Calculated properties

hexagonal WS2 in P6_3/mmc, (0001) in-plane biaxial strain of +1.2% by PBE+D3(BJ) -> E(ε) − E(0) 4.455 meV atom⁻¹, average in-plane stress (σ_xx + σ_yy)/2 (tensile > 0) 3.479 GPa
rhombohedral ordered Ge1.5Si1.5N4 in R3, (0001) in-plane biaxial strain of -3% by MACE-MPA-0+D3(BJ) (machine-learned potential) -> atomic volume 10 Å^3/atom
monoclinic Co3NiSi8 in C2/m, uniaxially strained by +1% along [010] by LDA -> density of states within about 0.4 eV of the Fermi energy 0.284 states/eV per atom
TiVO4 in I-4m2 by LDA+U -> magnetic moment 0.2 μ_B/atom
WSeTe, 2D sheet by HSE06 -> theoretical VBM–CBM gap 2.0 eV
orthorhombic Lu4PdGe8 in Pmm2, at a pressure of 5 GPa by PBEsol -> density of states within about 0.4 eV of the Fermi energy 0.334 states/eV per atom
Na3H6NbO7 in R3 by PBE0 -> theoretical VBM–CBM gap 6.8 eV
zinc-blende Si0.5Ge0.5, uniaxially strained by -2% along [111] by GW (G0W0 from PBE) -> theoretical minimum direct energy gap 2.368 eV
monoclinic NiAlF5 in C2/m, +1.6% biaxial strain parallel to (001), zero out-of-plane strain by PBEsol+U -> magnetic moment 0.0 μ_B/atom
InGaSe2 in P4/mmm by SCAN (remark: doubtful) -> mean Fermi speed 8.342 10⁵ m/s
tetragonal Ru2NiSi6 in I4/mmm by r2SCAN -> formation energy -0.3 eV atom⁻¹
corundum V2O3 by LDA (remark: doubtful) -> density of states within about 0.2 eV of the Fermi energy 0.522 states/eV per atom, spin polarisation of the electronic states near the Fermi level 1.80 %
monoclinic HfSnS4 in P2/m, (100) in-plane biaxial strain of -1.5% by HSE06 -> theoretical minimum direct energy gap 1.636 eV
cubic perovskite BaMoO3 in Pm-3m by PBEsol -> atomic volume 13 Å^3/atom
cubic LaAlO3 in Pm-3m, (111) in-plane biaxial strain of +1.5% by PBE -> cell length a 3.849 Å, density 6.230 g/cc, mean nearest-neighbour (NN) spacing 2.080 Å, shortest center-to-vertex distance in the O coordination polyhedron 1.925 Å, maximum first-shell O–neighbour separation r_max 1.925 Å, ε_zz (z normal to the (111) plane) -0.693 % [observed: unstrained LaAlO3 (perovskite, Pm-3m): a = 3.79 Å (cubic perovskite cell); unstrained LaAlO3 (rhombohedral perovskite, R-3c): density = 6.51 g/cm³]
hexagonal Zr2TaNbN4 in P-6m2, (11-20) in-plane biaxial strain of +0.75% by LDA+SOC -> density of states within about 0.2 eV of the Fermi energy 0.385 states/eV per atom
Cd2ZnSe3 in Imm2 by PBEsol -> atomic volume 26 Å^3/atom
alpha-VSO5 in P4/n, spins ferromagnetic by PBEsol -> magnetic moment 0.1 μ_B/atom
trigonal GeSi5C6 in P31m, (10-10) in-plane biaxial strain of +0.5% by GW (G0W0 from PBE) -> theoretical minimum direct energy gap 3.127 eV
tetragonal ordered Ga0.5Al0.5P in P-4m2, uniaxially strained by +1.5% along [100] by GFN1-xTB (tight binding) -> E(ε) − E(0) 1.507 meV atom⁻¹, uniaxial stress (tension positive) 1.464 GPa
rhombohedral ZnSiN2 in R3m, at a pressure of 10 GPa by MS2 -> m_h* (harmonic average over directions) 0.635 m_0
monoclinic Ag3In3Bi2 in Pm, at a pressure of 4.5 GPa by PBEsol -> atomic volume 22 Å^3/atom
hexagonal CsLuMn2O6 in P-6m2, at a pressure of 3 GPa by PBE -> density of states within about 0.2 eV of the Fermi energy 0.191 states/eV per atom, spin polarisation of the electronic states near the Fermi level 24.29 %, highest spin moment of any atom 2.617 μB
hexagonal VBC in P-6m2, (11-20) in-plane biaxial strain of +1.2% by LDA -> density of states within about 0.2 eV of the Fermi energy 0.627 states/eV per atom, mean Fermi speed 4.207 10⁵ m/s, E(ε) − E(0) 2.147 meV atom⁻¹, average in-plane stress (σ_xx + σ_yy)/2 (tensile > 0) 5.081 GPa